Simulation summary

compound & symmetry & case & functional & remark & result \\
\hline
polar Pca2₁ phase of HfO2 with 12.5 cat.% Al and compensating vacancies on 3.12% of O sites & - & (001) film at +2% biaxial strain, one quasi-random Hf28Al4O62 cell, single domain, axis 1 the long one and 3 along the polarization as counted from fluorite & r²SCAN+rVV10 & a more distorted form of the stress-free polar phase is lower & piezoelectric tensor component e33 at fixed internal coordinates 0.41 C m⁻²; e33, ionic part -3.09 C m⁻²; clamped-ion elastic stiffness constant c33 423 GPa \\
cyclo[C(CC)CCHCHCH]* -> CCHCHCHCCC* on Al/Ni-terminated NiAl(110) & - & - & rev-vdW-DF2 & - & d_TS(C–C) of the breaking bond 2.26 angstrom; magnitude of the imaginary vibrational wavenumber at the saddle point, slab kept rigid 263 1/cm; q_Bader(ads) at the TS -2.09 e; ZPE correction to the forward barrier -0.09 eV \\
Si(100)-(2×1):H with one H bonded to each Si of every dimer & - & band of the umbrella of CH3 bonded to N (4 modes per cell) at the reacting site after the step Si-H* + HfCp(NMe2)3 → Si-Hf(C5H5)(NMe2)2* + HNMe2, 1.2 nm² cell & r²SCAN+rVV10 & the product may have lower forms & harmonic vibrational frequency (intensity-weighted average) 1432 1/cm; harmonic frequency of the deuterated isotopologue (D replacing H) 1075 1/cm \\
Ru(0001) (clean surface) & - & ordered monolayer of the alkyne C14H26 (R-C≡CH → RCC* + ½ H2, R = dodecyl), 5.29 molecules per nm², 1 per cell & rev-vdW-DF2 & not checked against measurements & grafting energy per molecule from the vapour onto the ungrafted surface (favourable when negative) -3.37 eV; monolayer formation energy per unit area from the uncoated surface and the gas (negative if favourable) -17.8 eV/nm²; φ (uncoated substrate) 5.35 eV \\
MoOCl4 on an otherwise clean Co(0001) surface & - & coverage 1.19 per nm², intact & r²SCAN+rVV10 & this method missed its lab check; at best metastable, as a reacted form is lower in r2SCAN+rVV10 & E_ads (negative for stable adsorption) -4.33 eV \\
trigonal V2N & P-31m & Cu solute, rich limits set by the pure elements or spontaneous vacancies, ignoring other compounds & r²SCAN & this method missed its lab check & activation energy for V-vacancy-mediated diffusion at equilibrium under V-rich conditions, referenced to the most stable site 5.19 eV; equilibrium activation energy for diffusion by the V vacancy mechanism, relative to its most stable site (N-rich limit) 3.55 eV \\
wurtzite Al0.75Sc0.25N containing 12.5 at.% yttrium relative to total cations & - & stress-free, one quasi-random Al30Sc12Y6N48 cell, lowest unconstrained path found for polarization reversal in 48 formula units & GGA-PBEsol & not checked against measurements & transition-state energy for polarization switching, relative to the initial polar state 49.0 meV per formula unit \\
OH-terminated a-MoO3 (4.1 OH/nm²) as a model for molybdenum native oxide & - & reaction MoO2Cl2 → MoO2Cl* + Cl*, 1.46 nm² cell, gas at 10 Pa & transition-state theory on optB88-vdW//r²SCAN+rVV10 & r2SCAN+rVV10 missed its lab check on sticking probabilities; a lower path may exist; from a constrained structure, not a true saddle; one patch of a glass that a learned potential made; the product can fall back, so it assumes a further step that takes 1 s; the product isn't quite the equation's; with estimated vibrations & log10 of net reaction events per site per second at 150 °C, disregarding competing reactions -7.4; log10 of net reaction events per site per second at 250 °C, disregarding competing reactions -8.6; log10 of net reaction events per site per second at 350 °C, disregarding competing reactions -9.4; log10 of net reaction events per site per second at 450 °C, disregarding competing reactions -9.9 \\